First-principles data

Task: estimate the r2SCAN on HSE06 geometries result for a complex of an O-site vacancy and a Li-for-Mg substitution in B1 MgO (charge 0, spin 1/2, about C4v symmetry, nucleus: Mg with 5 O at 2.04 to 2.12 Å, 3.12 Å from the atom with the most spin, mean of 4 alike).
Answer: e²qQ/h for ²⁵Mg 6.32 MHz and Voronoi atomic spin population ρ 0.127 electrons

Task: estimate the LAK on r2SCAN geometries result for crystalline InGaZnO4 (R3m) containing 7.7×10²⁰ cm⁻³ of substitutional Br on 1.56% of the O positions (Ga, Zn in separate layers, ordered array of neutral dopants, site adjacent to 1 Ga and 3 Zn atoms, undoped-host r2SCAN cell, SOC off) (remark: not checked against measurements).
Answer: Fermi energy measured from the bottom of the conduction band in the dopant-free host with as many added electrons and a uniform neutralizing background 0.973 eV

Task: estimate the rev-vdW-DF2 result for the adjacent Si_B + H_ads pair in freestanding 1L h-BN (remark: such values missed their lab check).
Answer: (+/0) charge transition level above the VBM -1.85 eV and defect level ε(+1/0) with respect to the vacuum level -7.82 eV

Q: What does r²SCAN give for an interstitial Y in 42% H a-SiC:H (q = +1, E_F = E_g/2 above the VBM, average of the lowest-energy sites of all cells) (remark: not checked against measurements; the glass is a bond-switching model)?
A: The insertion energy relative to bulk Y is 0.44 eV and the incorporation energy relative to an isolated Y atom is -3.67 eV.

Task: estimate the r2SCAN + T-matrix and Boltzmann transport result for interstitial Cl in c-AsB (charge +1, defect conc. 1E20 cm-3, w/o free-carrier scattering) (remark: this method missed its lab check on dopants that give free carriers; rough, as an atom is too loosely held to be harmonic).
Answer: phonon thermal conductivity at 300 K including only the defect's force-constant perturbation and not its mass 139 W/m-K

Q: What does HSE06 on r2SCAN geometries give for an O atom (bonded to 3 Ga; 3.40 Å from the defect) at an O vacancy (charge +2; the missing O was bonded to 3 Ga; nearest metals Ga at 1.8 Å, Ga at 2.2 Å, Ga at 2.5 Å, Zn at 2.9 Å and Zn at 3.8 Å) in gallium zinc oxide (amorphous, 1 Ga per 1 Zn) (remark: such values missed their lab check; a learned potential made the glass; includes a lasting rearrangement of the glass)?
A: The ¹⁷O quadrupolar coupling constant C_Q is 5.58 MHz.

Q: What does PBEsol ΔSCF on r2SCAN+rVV10 geometries give for a C atom (in C6H16NSi; bonded to 3 H and C; one of 4 alike) of reacted SiH3(NiPr2) (split into C6H16NSi (on O) and H (on Si)) on dried amorphous SiO2 substrate with exposed, strained silicon sites and 1.4 × 10¹⁴ free OH groups per cm² (areal coverage of 0.69 per square nanometer) (remark: not checked against measurements; one small patch, and a learned potential made the glass; the surface is metastable, as it has a lower form; other products may be lower)?
A: The ΔBE(C 1s) vs. C bonded to 3 H and C in SiH3(NiPr2)(g) is -0.29 eV.

Task: estimate the HSE06 result for a complex of a Zr-site vacancy and a Ta-for-Hf substitution in ordered Hf0.5Zr0.5O2 (Pc) (ordered alloy, lowest-energy configuration for each charge state) (remark: its two charges lie on unlike sites or axes; not checked against measurements).
Answer: (3−/4−) charge transition level above the VBM 5.22 eV

Task: estimate the r2SCAN+rVV10 result for one H2O molecule in non-crystalline TiSi2O6 (at rest in the deepest energy well of a single cell, centered 2.28 Å from the closest atom of the undisturbed matrix, with a closest contact of 1.63 Å between H and O) (remark: a learned potential made the glass; bonds of the glass change).
Answer: ω_harm of the guest (7th highest mode, fixed host) 410 1/cm, ω_harm of the guest (8th highest mode, fixed host) 260 1/cm and ω_harm of the guest (9th highest mode, fixed host) 190 1/cm

Task: estimate the PW6B95-D3(BJ)//ωB97X-D3(BJ) result for SiF2(CH3)2 + Al(CH3)3 → SiF(CH3)3 + Al(CH3)2F (gas-phase ligand exchange) (remark: not checked against measurements).
Answer: H(products) − H(reactants) at 298 K -41.5 kJ mol⁻¹

Q: What does HSE06 on r2SCAN geometries give for an In atom (neighbours O at 2.03, 2.10, 2.12 and 2.20 Å; nearest metal Zn at 2.86 Å; 1.77 Å from the defect) with the most spin in its sphere at an O vacancy with one H 3.3 Å away (charge 0; as H on metal; the missing O was bonded to 4 Zn; the metals nearest to the vacant site are In at 1.8 Å, Zn at 2.0 Å, Zn at 2.1 Å, In at 2.5 Å and Zn at 3.4 Å) in indium zinc oxide (amorphous, 1 In per 5 Zn) (remark: not checked against measurements; a learned potential made the glass; it may ionize in a larger cell; this method's Ga and In couplings were 30 to 70% too small in two measured radicals; the isotropic part lacks core polarization; this form is never the stable one in HSE06)?
A: The isotropic ¹¹⁵In HFCC is 1189 MHz, the smallest-magnitude principal value of the ¹¹⁵In hyperfine tensor is 1114 MHz, the intermediate-magnitude principal value of the ¹¹⁵In hyperfine tensor is 1115 MHz and the ¹¹⁵In hyperfine coupling tensor principal component (largest in magnitude) is 1337 MHz.

Q: What does RPBE at r2SCAN's lattice give for a complex of a Si-for-Y substitution and a Ge-for-Y substitution in cubic O3Y2 (Ia-3) (q = 0, point group C1)?
A: The average distance between the defect Si atom and 4 neighboring O atoms is 1.692 angstrom.

Task: estimate the DD-PBE0 on HSE06 geometries result for a complex of a C-for-O substitution and a C-for-O substitution in m-O2Zr (charge -1, spin 1/2, on the O site with 4 Zr at a mean 2.21 Å and the O site with 3 Zr at a mean 2.09 Å, about C1 symmetry, nucleus: Zr with 6 O at 2.11 to 2.21 Å and 1 C at 2.41 Å, 2.95 Å from the atom with the most spin) (remark: not checked against measurements; this charge is never the stable one).
Answer: e²qQ/h (⁹¹Zr) -20.3 MHz

Q: What does PBEsol give for Mn substituting for Ti at the (131) twin boundary in C54 TiSi2 (one solute atom per 0.73 nm², with a the shortest axis and c the longest) (remark: not checked against measurements)?
A: The ΔW_sep per solute atom (Rice-Wang), as-cleaved solute site, negative for embrittlement is -0.27 eV.

Q: What does ωB97M-V/SMD//B3LYP-D4 give for the aqueous oxidation of the Si-Ge bond of Si(GeH3)2(OH)-GeH3 (a cluster model of SiGe) by H2SO5 (3 further explicit waters, etchant at 1 mol/L, its parts already together, multistep oxidation) (remark: this method missed its lab check; in ωB97M-V/SMD it lies below a neighboring minimum, so is no barrier from that side)?
A: The G(TS1) − ΣG(isolated reactants) at 25 °C (Si–O bond formation and 2 H transfers) is 63.2 kJ mol⁻¹.

Q: What does LAK ΔSCF on r2SCAN geometries give for an O atom (of a hydroxyl; neighbours Zn at 1.90 Å (which has 4 O), Zn at 2.03 Å (4 O), Zn at 2.19 Å (4 O); H at 1.001 Å; 1.0 Å from the defect) at interstitial H (charge -1; as a hydroxyl; nearest metals Zn at 2.4 Å, Zn at 2.5 Å, Zn at 2.6 Å, Zn at 2.7 Å and In at 2.8 Å) in In-Ga-Zn oxide (amorphous, 1:1:2 metal atomic ratio) (remark: a learned potential made the glass; it may ionize in a larger cell; metals trap two of the electrons, and in HSE06 such forms are almost never as stable as charge +1; without the cell's charged background, about 0.2 eV higher per unit of positive charge)?
A: The O 1s core-level binding energy shift relative to the O average in the defect-free film is 0.52 eV.

Task: estimate the HSE06 on r2SCAN geometries result for manganese interstitial in amorphous Si2N2O (q = +1, E_F = E_g/2 above the VBM, average of the lowest-energy sites of all cells) (remark: not checked against measurements; a learned potential made the glass; the guest binds to a flaw of the glass in some cells).
Answer: incorporation energy relative to an isolated Mn atom -1.52 eV

Task: estimate the RPBE + transition-state theory with a kT/h prefactor result for a regular Si-O bond near the interface of HfO2/SiO2 on Si(110) (1.0 Å into the amorphous SiO2 from interface 1, the upper (110) face of Si against SiO2, total charge 0, reaction: among the atoms of Si-O + H2, a step that breaks H-H and forms O-H and Si-H) (remark: one path at one site in one model; a more direct path may be much lower; may include a change elsewhere in the stack; the reactants have a lower arrangement; not checked against measurements).
Answer: log10 k_f (k_f in s⁻¹, ZPE-corrected) at 125 °C -1.4 and log10 k_f (k_f in s⁻¹, ZPE-corrected) at 400 °C 4.7

Q: What does binary-encounter-Bethe (BEB) theory on Hartree-Fock orbitals with an ωB97M-V threshold give for gaseous InH2(NEt2) (name: (diethylamido)dihydridoindium) (remark: this method missed its lab check)?
A: The maximum total ionisation cross section by electron impact is 17.9 Å².

Task: estimate the LAK ΔSCF on r2SCAN geometries result for a Zn atom (neighbours O at 1.92, 1.92 and 2.05 Å; H at 1.63 Å; nearest metal Zn at 2.60 Å; 1.63 Å from the defect) at an O vacancy with one H 3.9 Å away (charge -1; as H on metal; the missing O was bonded to 4 Zn; the metals nearest to the vacant site are Zn at 1.6 Å, Zn at 1.8 Å, Zn at 1.9 Å, Zn at 2.1 Å and Zn at 2.9 Å) in gallium zinc oxide (amorphous, 1 Ga per 2 Zn) (remark: not checked against measurements; a learned potential made the glass; it may ionize in a larger cell; metals trap two of the electrons, and in HSE06 such forms are almost never as stable as charge +1; without the cell's charged background, about 0.2 eV higher per unit of positive charge).
Answer: Zn 2p core-level binding energy shift relative to the Zn average in the defect-free film -0.17 eV

Task: estimate the r2SCAN + T-matrix and Boltzmann transport result for a Gd-for-Ga substitution in monoclinic Ga2O3 (octahedral Ga position, charge q = 0, defect density 1e20 cm⁻³) (remark: this method missed its lab check; the longest shear waves are probably too slow).
Answer: average rate of phonon scattering by defects at 1 THz 0.91 ns⁻¹

Task: estimate the r²SCAN result for o-Hf0.5Zr0.5O2 (Pca2₁, polar) with 1.56% of O sites vacant and uncompensated ((111) film, in-plane biaxial strain 0%, a single quasi-random Hf16Zr16O63 configuration, best (lowest) unconstrained path found for reversing P in 32 f.u.) (remark: not checked against measurements; a path that begins at a vacancy wasn't tried).
Answer: ferroelectric switching energy barrier 58.1 meV per formula unit

Q: What does binary-encounter-Bethe (BEB) theory on Hartree-Fock orbitals with an ωB97M-V threshold give for gaseous Al(SiH3)Cl (name: chloro(silyl)aluminium) (remark: this method missed its lab check)?
A: The maximum total ionisation cross section by electron impact is 11.2 Å².

Task: estimate the r2SCAN-D4/SMD//B3LYP-D4 result for the aqueous cleavage of the Zn-O bond of Zn(OH)(H2O)2-OSn(OH)3 (a cluster model of an oxide of In, Ga, Zn or Sn, such as IGZO or ITO) by HF2⁻ (3 further explicit waters, etchant at 1 mol/L, a path on which the metal first binds the new group) (remark: this method missed its lab check; the change with temperature is unreliable; the metal has fewer neighbors than in many solids, so may react far more easily than its film; the metal may hold too few waters; ωB97M-V's barriers on metals are below measured ones; forms with a further bridge, which can be much lower, were left out).
Answer: log10(k_Eyring/s⁻¹) per bond at 80 °C with 1 mol/L etchant 7.2